formula	symmetry	theory	result
Tl3US4	Cmmm	r2SCAN+rVV10 shifted to the HSE06 gap	long-wavelength limit of the optical refractive index n∞ 2.87; electronic dielectric constant 8.22; n at 589 nm 3.15; long-wavelength Δn 0.172; birefringence value (Δn) at λ = 589 nm 0.215; direct optical absorption onset E_onset at 1 μm⁻¹ 1.07 eV
SrMgGe	Pnma	r2SCAN shifted to the HSE06 gap	long-wavelength limit of the optical refractive index n∞ 4.00; electronic dielectric constant 16.0; n at 589 nm 4.50; long-wavelength Δn 0.312; birefringence value (Δn) at λ = 589 nm 0.267; direct optical absorption onset E_onset at 1 μm⁻¹ 0.84 eV
NaLaCr2O8	I-4m2	r2SCAN shifted to the HSE06 gap	long-wavelength limit of the optical refractive index n∞ 2.05; electronic dielectric constant 4.18; n at 589 nm 2.13; long-wavelength Δn 0.121; birefringence value (Δn) at λ = 589 nm 0.132; Abbe number 17
C9H9NO2	#2	r2SCAN+rVV10 shifted to the HSE06 gap	long-wavelength limit of the optical refractive index n∞ 1.81; electronic dielectric constant 3.26; n at 589 nm 1.87; long-wavelength Δn 0.472; birefringence value (Δn) at λ = 589 nm 0.549; Abbe number 17
C10H16N6S	P-1	r2SCAN+rVV10 shifted to the HSE06 gap	long-wavelength limit of the optical refractive index n∞ 1.76; electronic dielectric constant 3.08; n at 589 nm 1.79; long-wavelength Δn 0.209; birefringence value (Δn) at λ = 589 nm 0.234; Abbe number 27
HfMoN4Rb2	#82	r2SCAN shifted to the HSE06 gap	long-wavelength limit of the optical refractive index n∞ 2.33; electronic dielectric constant 5.44; n at 589 nm 2.52; long-wavelength Δn 0.007; birefringence value (Δn) at λ = 589 nm 0.010; Abbe number 8.3
NaLiHSiB3O8	P21/c	r2SCAN shifted to the HSE06 gap	long-wavelength limit of the optical refractive index n∞ 1.54; electronic dielectric constant 2.37; n at 589 nm 1.55; long-wavelength Δn 0.053; birefringence value (Δn) at λ = 589 nm 0.054; Abbe number 89
Bi4HgS7	#8	r2SCAN shifted to the HSE06 gap with spin–orbit coupling	long-wavelength limit of the optical refractive index n∞ 3.64; electronic dielectric constant 13.2; n at 589 nm 4.64; long-wavelength Δn 0.429; birefringence value (Δn) at λ = 589 nm 0.589; direct optical absorption onset E_onset at 1 μm⁻¹ 1.28 eV
F6K2MgNi	#123	r2SCAN+U shifted to the HSE06 gap	long-wavelength limit of the optical refractive index n∞ 1.46; electronic dielectric constant 2.14; n at 589 nm 1.47; long-wavelength Δn 0.010; birefringence value (Δn) at λ = 589 nm 0.011; Abbe number 90
Ba2CdPuS5	Cmc21	r2SCAN+rVV10 shifted to the HSE06 gap	long-wavelength limit of the optical refractive index n∞ 2.48; electronic dielectric constant 6.13; n at 589 nm 2.62; long-wavelength Δn 0.178; birefringence value (Δn) at λ = 589 nm 0.332; direct optical absorption onset E_onset at 1 μm⁻¹ 1.65 eV
ZnH2C4O4	C2/c	r2SCAN shifted to the HSE06 gap	long-wavelength limit of the optical refractive index n∞ 1.70; electronic dielectric constant 2.90; n at 589 nm 1.74; long-wavelength Δn 0.313; birefringence value (Δn) at λ = 589 nm 0.344; Abbe number 28
C14H11DyN2O11	#2	r2SCAN+rVV10 shifted to the HSE06 gap	long-wavelength limit of the optical refractive index n∞ 1.80; electronic dielectric constant 3.23; n at 589 nm 1.85; long-wavelength Δn 0.410; birefringence value (Δn) at λ = 589 nm 0.469; Abbe number 18
F6MgSe	#14	r2SCAN shifted to the HSE06 gap	long-wavelength limit of the optical refractive index n∞ 1.64; electronic dielectric constant 2.68; n at 589 nm 1.67; long-wavelength Δn 0.002; birefringence value (Δn) at λ = 589 nm 0.002; Abbe number 32
CuF5Rb3	#127	r2SCAN shifted to the HSE06 gap	long-wavelength limit of the optical refractive index n∞ 1.45; electronic dielectric constant 2.09; n at 589 nm 1.45; long-wavelength Δn 0.008; birefringence value (Δn) at λ = 589 nm 0.009; Abbe number 81
BaF6W	#12	r2SCAN+U shifted to the HSE06 gap	long-wavelength limit of the optical refractive index n∞ 1.60; electronic dielectric constant 2.55; n at 589 nm 1.62; long-wavelength Δn 0.051; birefringence value (Δn) at λ = 589 nm 0.058; direct optical absorption onset E_onset at 1 μm⁻¹ 5.54 eV
Na5CoO4	Pbca	r2SCAN+U shifted to the HSE06 gap	long-wavelength limit of the optical refractive index n∞ 1.71; electronic dielectric constant 2.91; n at 589 nm 1.76; long-wavelength Δn 0.013; birefringence value (Δn) at λ = 589 nm 0.008; Abbe number 15
ordered Cs1.5K0.5NO3	#164	r2SCAN shifted to the HSE06 gap	long-wavelength limit of the optical refractive index n∞ 1.62; electronic dielectric constant 2.63; n at 589 nm 1.65; long-wavelength Δn 0.094; birefringence value (Δn) at λ = 589 nm 0.092; Abbe number 20
Rb2CrBr4Cl2	Cmme	r2SCAN+U+rVV10 shifted to the HSE06 gap	long-wavelength limit of the optical refractive index n∞ 5.16; electronic dielectric constant 26.7; n at 589 nm 1.76; long-wavelength Δn 5.407; birefringence value (Δn) at λ = 589 nm 0.306; direct optical absorption onset E_onset at 1 μm⁻¹ 0.31 eV
V3(PO4)2	P21/c	r2SCAN+U shifted to the HSE06 gap	long-wavelength limit of the optical refractive index n∞ 1.77; electronic dielectric constant 3.13; n at 589 nm 1.79; long-wavelength Δn 0.056; birefringence value (Δn) at λ = 589 nm 0.059; Abbe number 43
Br6NiV	#162	r2SCAN+U+rVV10 shifted to the HSE06 gap	long-wavelength limit of the optical refractive index n∞ 2.45; electronic dielectric constant 6.02; long-wavelength Δn 0.276; birefringence value (Δn) at λ = 589 nm 1.256; direct optical absorption onset E_onset at 1 μm⁻¹ 1.65 eV; calculated absorption onset relative to the band gap 0.22 eV
B2S3	#167	r2SCAN+rVV10 shifted to the HSE06 gap	long-wavelength limit of the optical refractive index n∞ 2.40; electronic dielectric constant 5.77; n at 589 nm 2.65; long-wavelength Δn 0.762; birefringence value (Δn) at λ = 589 nm 1.032; direct optical absorption onset E_onset at 1 μm⁻¹ 2.23 eV
BaF5W	#15	r2SCAN+U shifted to the HSE06 gap	long-wavelength limit of the optical refractive index n∞ 1.51; electronic dielectric constant 2.28; n at 589 nm 1.52; long-wavelength Δn 0.015; birefringence value (Δn) at λ = 589 nm 0.016; Abbe number 56
La2Co2O5	Pnma	r2SCAN+U shifted to the HSE06 gap	long-wavelength limit of the optical refractive index n∞ 2.10; electronic dielectric constant 4.40; n at 589 nm 2.16; long-wavelength Δn 0.019; birefringence value (Δn) at λ = 589 nm 0.021; Abbe number 25
C16H19NO2	#4	r2SCAN+rVV10 shifted to the HSE06 gap	long-wavelength limit of the optical refractive index n∞ 1.69; electronic dielectric constant 2.84; n at 589 nm 1.71; long-wavelength Δn 0.141; birefringence value (Δn) at λ = 589 nm 0.156; Abbe number 36
CdCsGeRb	#38	r2SCAN shifted to the HSE06 gap	long-wavelength limit of the optical refractive index n∞ 3.15; electronic dielectric constant 9.95; n at 589 nm 3.52; long-wavelength Δn 0.544; birefringence value (Δn) at λ = 589 nm 1.261; direct optical absorption onset E_onset at 1 μm⁻¹ 0.95 eV
C14H13O5P	#2	r2SCAN+rVV10 shifted to the HSE06 gap	long-wavelength limit of the optical refractive index n∞ 1.77; electronic dielectric constant 3.12; n at 589 nm 1.82; long-wavelength Δn 0.331; birefringence value (Δn) at λ = 589 nm 0.381; Abbe number 19
LiPaAsN	P4/nmm	r2SCAN shifted to the HSE06 gap	long-wavelength limit of the optical refractive index n∞ 3.99; electronic dielectric constant 15.9; n at 589 nm 4.34; long-wavelength Δn 0.545; birefringence value (Δn) at λ = 589 nm 0.009; direct optical absorption onset E_onset at 1 μm⁻¹ 0.71 eV
CsMgS3Sb	#11	r2SCAN+rVV10 shifted to the HSE06 gap	long-wavelength limit of the optical refractive index n∞ 2.34; electronic dielectric constant 5.49; n at 589 nm 2.56; long-wavelength Δn 0.365; birefringence value (Δn) at λ = 589 nm 0.537; direct optical absorption onset E_onset at 1 μm⁻¹ 2.63 eV
FrH8N3	#20	r2SCAN+rVV10 shifted to the HSE06 gap	long-wavelength limit of the optical refractive index n∞ 1.63; electronic dielectric constant 2.67; n at 589 nm 1.66; long-wavelength Δn 0.074; birefringence value (Δn) at λ = 589 nm 0.097; Abbe number 31
RbCoCr2O8	P-1	r2SCAN+U shifted to the HSE06 gap	long-wavelength limit of the optical refractive index n∞ 2.16; electronic dielectric constant 4.65; n at 589 nm 2.28; long-wavelength Δn 0.070; birefringence value (Δn) at λ = 589 nm 0.105; Abbe number 12
C14H14FeO7	#4	r2SCAN+rVV10 shifted to the HSE06 gap	long-wavelength limit of the optical refractive index n∞ 1.72; electronic dielectric constant 2.97; n at 589 nm 1.76; long-wavelength Δn 0.035; birefringence value (Δn) at λ = 589 nm 0.038; Abbe number 29
Ga2K2Se3	#12	r2SCAN+rVV10 shifted to the HSE06 gap	long-wavelength limit of the optical refractive index n∞ 2.34; electronic dielectric constant 5.48; n at 589 nm 2.57; long-wavelength Δn 0.047; birefringence value (Δn) at λ = 589 nm 0.130; direct optical absorption onset E_onset at 1 μm⁻¹ 2.22 eV